First-principles data

According to r²SCAN+rVV10 with HSE06 band edges, the cubic K$_2$Se(110)/cubic BaZrO$_3$(110) heterojunction has an E$_v$(film) - E$_v$(substrate) of 1.26 eV and an E$_c$(film) - E$_c$(substrate) of -0.455 eV.
At the r²SCAN+rVV10 with HSE06 band edges level, the paraelectric BaAl$_2$O$_4$(0001)/hexagonal MoSe$_2$(0001) heterojunction shows an E$_v$(film) - E$_v$(substrate) of -1.22 eV and an E$_c$(film) - E$_c$(substrate) of 3.02 eV.
At the r²SCAN+rVV10 with HSE06 band edges level, the cubic K$_2$Pt(111)/hexagonal WSe$_2$(0001) heterojunction shows an E$_v$(film) - E$_v$(substrate) of 1.01 eV and an E$_c$(film) - E$_c$(substrate) of 1.42 eV.
According to r²SCAN+rVV10 with HSE06 band edges, Cmc21 Ge2ON2(100) on R-3c InF3(01-12) has an E$_v$(film) - E$_v$(substrate) of 2.87 eV and an E$_c$(film) - E$_c$(substrate) of 0.887 eV.
At the r²SCAN+rVV10 with HSE06 band edges level, the spinel Mg$_2$GeO$_4$(111)/hexagonal MoSe$_2$(0001) heterojunction shows an E$_v$(film) - E$_v$(substrate) of -4.29 eV and an E$_c$(film) - E$_c$(substrate) of -0.440 eV.
At the r²SCAN+rVV10 with HSE06 band edges level, the trigonal BaMg$_2$P$_2$(0001)/trigonal BaMg$_2$Sb$_2$(0001) heterojunction, coincidence cell 2 shows an E$_v$(film) - E$_v$(substrate) of -0.491 eV and an E$_c$(film) - E$_c$(substrate) of 0.100 eV.
At the r²SCAN+rVV10 with HSE06 band edges level, the hexagonal MoS$_2$(0001)/orthorhombic SrZnO$_2$(100) heterojunction shows an E$_v$(film) - E$_v$(substrate) of -0.219 eV and an E$_c$(film) - E$_c$(substrate) of -2.63 eV.
At the r²SCAN+rVV10 with HSE06 band edges level, Ia-3 Y2O3(110) on R3m InSe(0001) shows an E$_v$(film) - E$_v$(substrate) of -0.630 eV and an E$_c$(film) - E$_c$(substrate) of 3.92 eV.
According to r²SCAN+rVV10 with HSE06 band edges, the cubic SrF$_2$(111)/SiO$_2$(110) [I$\bar{4}$2d] heterojunction, coincidence cell 2 has an E$_v$(film) - E$_v$(substrate) of -0.459 eV and an E$_c$(film) - E$_c$(substrate) of 0.784 eV.
According to r²SCAN+rVV10 with HSE06 band edges, the trigonal CaMg$_2$Bi$_2$(0001)/monoclinic Ta$_2$O$_5$(100) heterojunction has an E$_v$(film) - E$_v$(substrate) of 5.01 eV and an E$_c$(film) - E$_c$(substrate) of 0.890 eV.
At the r²SCAN+rVV10 with HSE06 band edges level, the cubic GaN(110)/monoclinic MgWO$_4$(010) heterojunction shows an E$_v$(film) - E$_v$(substrate) of 1.90 eV and an E$_c$(film) - E$_c$(substrate) of 0.0924 eV.
According to r²SCAN+rVV10 with HSE06 band edges, the cubic InSb(110)/tetragonal CuInS$_2$(110) heterojunction has an E$_v$(film) - E$_v$(substrate) of 0.968 eV and an E$_c$(film) - E$_c$(substrate) of -0.132 eV.
At the r²SCAN+rVV10 with HSE06 band edges level, the cubic CaF$_2$(110)/orthorhombic GdAlO$_3$(001) heterojunction (remark: 4f levels left out) shows an E$_v$(film) - E$_v$(substrate) of -2.90 eV and an E$_c$(film) - E$_c$(substrate) of -0.241 eV.
At the r²SCAN+rVV10 with HSE06 band edges level, the orthorhombic ScAlN$_2$(110) [wurtzite (10-10)]/cubic AlP(110) heterojunction shows an E$_v$(film) - E$_v$(substrate) of -1.20 eV and an E$_c$(film) - E$_c$(substrate) of 0.749 eV.
According to r²SCAN+rVV10 with HSE06 band edges, the tetragonal CuInSe$_2$(101)/antifluorite K$_2$S(110) heterojunction has an E$_v$(film) - E$_v$(substrate) of 1.27 eV and an E$_c$(film) - E$_c$(substrate) of -1.34 eV.
According to r²SCAN+rVV10 with HSE06 band edges, Immm Li2PdO2(001) on I4122 CdAs2(110) has an E$_v$(film) - E$_v$(substrate) of -1.03 eV and an E$_c$(film) - E$_c$(substrate) of 1.31 eV.